DFT results

## the reactant complex of the gas-phase abstraction Ga(CH3)3 + Br → Ga(CH2)(CH3)2 + HBr, doublet
ωB97X-D3(BJ) results
distance between the C and H atoms whose bond is broken in the reaction: 1.09 angstrom
C-H MBO (bond broken on reaction): 0.96
r_Br–H (bond formed during the reaction): 3.45 angstrom
Mayer bond order for the bromine–hydrogen bond established in the course of the reaction: 0.00

## threefold-coordinated Ge atom bonded to two Ge and one O, close to the HfO2/Ge(001) interface, 0.4 Å into the Ge from interface 2, the lower (001) face of Ge against HfO2, total charge 0, reaction: among the atoms of Ge-H + HF, a step that breaks Ge-H, O-Hf, Hf-O, O-H and Hf-F and forms Ge-F, Hf-O and H-H
RPBE results
remark: one path at one site in one model; an end point may not be fully relaxed; may include a change elsewhere in the stack; not checked against measurements
final-state energy relative to the isolated neutral passivated site and gas-phase HF: 0.58 eV

## reaction NiCp(NO)* → Ni(cyclo[CCHCHCHCH])(NO)* + H* on Ni-terminated δ-Ni2Si(100) (axes b < a < c) precovered with 7.6 H per nm², cell cross-section 1.05 nm^2
rev-vdW-DF2 results
remark: the barrier may be too high, as the path starts above the reactants' lowest state; the layer rearranges into a higher form than its reference, and a lower one may exist
C-H bond length in the transition state (breaking bond): 1.88 angstrom
absolute value of the transition-state imaginary frequency, frozen slab: 580 1/cm
net atomic Bader charges summed over the adsorbate in the transition state: -0.63 e
ZPE correction to E_a,fwd: -0.18 eV

## one Au adatom at the A step of Rh(111), the step with a square microfacet
transition-state theory on PBEsol results
remark: the same calculation in r2SCAN+rVV10 missed its lab check on barriers
terrace diffusion hop rate per path at 25 °C: 5.9e+09 s⁻¹
terrace diffusion hop rate per path at 100 °C: 1.7e+10 s⁻¹
terrace diffusion hop rate per path at 250 °C: 5.7e+10 s⁻¹

## aqueous cleavage of the Si-C bond of SiF3-C≡CH (a cluster model of a low-k film, as made or after a plasma) by acid hydrolysis with H3O⁺, 3 extra explicit H2O, [etchant] = 1 M, associative pathway
LC-ωPBE-D3(BJ)/SMD//B3LYP-D4 results
remark: this method missed its lab check; probably too high, as the hydronium must stay beside the bond
reactant-complex free energy at 25 °C, referenced to the free reactants: 35.1 kJ mol⁻¹
Gibbs energy change at 25 °C on going from the separated reactants to transition state 1 (Si-O formation accompanied by 2 H transfers): 80.4 kJ mol⁻¹
Gibbs energy of the addition intermediate at 25 °C measured from the isolated reactants: 49.1 kJ mol⁻¹
relative free energy of TS2 at 25 °C (Si-C cleavage and H transfer, separated reactants taken as zero): 127.2 kJ mol⁻¹
Gibbs free energy of the product complex relative to the separated reactants at 25 °C: -23.0 kJ mol⁻¹

## amorphous Nb2O5, reaction Nb-O + NH3 → Nb-NH2 + H-O of one molecule with one Nb-O bond, at one 2 Å bond picked as typical, with the attacked Nb bonded to 6 O, and the leaving O to 2 Nb at an angle of 148° to the bond
r2SCAN+rVV10 results
remark: barely checked against measurements; a learned potential made the glass; other bonds change too; probably about 0.2 eV too low, to judge by coupled cluster on molecules; the search is unsure in glasses with a metal; includes the molecule's move from another atom, where it may react more easily; the attacked bond doesn't fully break
reaction barrier measured from the molecule's most stable state beside the bond: 2.38 eV

## metallic silver (Ag) (Fm-3m), Cl interstitial migration
r2SCAN results
remark: not checked against measurements
3D migration energy barrier E_m without zero-point correction: 0.29 eV
activation barrier for 3D migration including zero-point vibrational energy: 0.28 eV

## amorphous InGaZnO4 with 6.9 OH per nm², band of the O-H stretch of hydrogen-bonded OH bonded to two Zn (one mode per cell) at the reacting site after the step O-H* + Si(OEt)4 → O-Si(OEt)3* + EtOH, 1.2 nm² cell
rev-vdW-DF2 results
remark: one small patch, and a learned potential made the glass; the product may have lower forms
mean bond distance of the stretching bonds: 0.986 angstrom

## the reaction Al(Me-amd)I2* → Al(Me-amd)I* + I* on Al/Ir-terminated IrAl(110), Me-amd: N,N'-dimethylacetamidinate
harmonic transition-state theory on optB88-vdW//rev-vdW-DF2 results
remark: the same calculation in rev-vdW-DF2 missed its lab check on barriers; an adsorbate has partly split; the barrier may be too low, as DFT didn't follow the whole path
log10 k_fwd (s⁻¹) at 200 °C: 11.8
log10 k_fwd (s⁻¹) at 300 °C: 11.9
log10 k_fwd (s⁻¹) at 400 °C: 12.1

## cubic yttrium sesquioxide, Ni substitutional on Y (Ni_Y), Y sublattice position coordinated by 6 O atoms, mean separation 2.28 Å, total spin magnetization 0 μB (charge state +1), 1 μB (charge state 0)
HISS results
remark: a lower electronic state was found; such barriers missed their lab check, and real ones can be far lower
Marcus barrier height for electron trapping at the defect with charge +1: 2.06 eV

## a-InGaZnO (In:Ga:Zn = 1:4:1), In atom (with a share of the trapped electrons; neighbours O at 2.08, 2.12, 2.18, 2.54 and 2.60 Å; nearest metal Ga at 3.01 Å; 1.94 Å from the defect) at an O vacancy (charge 0; the missing O was bonded to 1 In and 2 Ga; nearest metals Ga at 1.3 Å, In at 1.9 Å, Ga at 2.0 Å, Zn at 3.3 Å and Ga at 3.4 Å)
LAK on r2SCAN geometries results
remark: such values missed their lab check, which had only other elements; a learned potential made the glass
C_Q(¹¹⁵In): -163 MHz
η (EFG): 0.79

## zirconium disilicide (ZrSi2) (Cmcm), solute Cr atoms, chemical potentials bounded by the elemental phases or spontaneous vacancy formation, competing compounds not considered
RPBE on r2SCAN geometries results
remark: the same calculation in r2SCAN missed its lab check; may not be converged with the cell's size; this route is in doubt
Q (V_Zr mechanism, equilibrium, Zr-rich, from the most stable site): 8.89 eV
equilibrium activation energy Q for diffusion via Zr vacancies in the Si-rich limit, measured from its lowest-energy site: 5.57 eV